DFT results

We ran r2SCAN with independent particles and r2SCAN0's gap, at 589 nm on orthorhombic Zn₂AuF₅ (Cmcm, #63) (gap: own, wavelength: 589, thickness: 500) and found that its n at 589 nm (for ħω < direct Eg) is 1.65 and its refractive-index anisotropy Δn at 589 nm (when below the direct energy gap) is 0.007.
When triclinic Ba₂Cu₇(AsO₄)₆ (P-1, #2) is calculated with r2SCAN+U, the Λ50 (r2SCAN+U phonon BTE, 300 K) is 27.8 nm and the four-phonon scattering fraction for heat-carrying modes at 300 K from the Boltzmann transport equation with r2SCAN+U is 15.7 %.
When rhombohedral CdAlSbTe (R3m, #160) is calculated with r2SCAN, the r2SCAN-BTE κl ∥ a at 300 K is 9.79 W/m-K, the κ_lat,b (300 K, BTE, r2SCAN) is 9.79 W/m-K, the κL along c at 300 K (r2SCAN-BTE) is 7.00 W/m-K, the Λ50 at 300 K (phonon BTE, r2SCAN) is 60.9 nm, the isotropic average of the lattice thermal conductivity tensor at 300 K without isotopic disorder (phonon Boltzmann equation, r2SCAN meta-GGA) is 9.04 W/m-K and the proportion of heat-carrying phonon scattering due to four-phonon interactions in an r2SCAN BTE calculation at 300 K is 20.0 %.
When trigonal PdAuTe₄ (P-3m1, #164) (start: r²SCAN) is calculated with G₀W₀@r2SCAN, the τe at 2 eV (G₀W₀) is 3.8 fs, the λ_IMFP of electrons at an energy of 2 eV (G0W0) is 2.2 nm, the G0W0 hole lifetime at 2 eV is 7.5 fs, the hole IMFP at 2 eV (G0W0) is 5.0 nm and the λ_IMFP of electrons at an energy of 5 eV (G0W0) is 2.0 nm.
When tetragonal Pd₂Cu₅Ga (P4/mmm, #123) is calculated with r2SCAN, the ΔHf is -0.21 eV/atom.
We ran Boltzmann equation in r2SCAN on monoclinic MnTaO₄ (P2₁/c, #14) (temperature: 300) (remark: without scattering by spins) and found that its orientationally averaged κ_lat at 300 K from r2SCAN is 5.11 W/m-K, its lowest principal lattice thermal conductivity at 300 K from the phonon Boltzmann equation with r2SCAN force constants is 4.52 W/m-K and its κph anisotropy ratio (max/min, 300 K, r2SCAN-BTE) is 1.29.
When a cubic Ti₆IrGa(110) slab (Pm-3, #200) is calculated with LDA, the electron work function is 3.52 eV.
When a monoclinic MgZn₂Te₃(33-1) slab (Cc, #9) is calculated with r2SCAN, the surface energy σ is 0.33 J/m2.